According to HISS, a Si vacancy with added 4 H near the interface of SiO2 on the polar faces of 4H-SiC (0.7 Å into the 4H-SiC from interface 1, the Si face, (0001), of 4H-SiC against SiO2) (remark: one site in one model; shallow levels aren't counted) has an equilibrium defect charge for any Fermi-level position in the band gap of 4H-SiC of 0.00 e.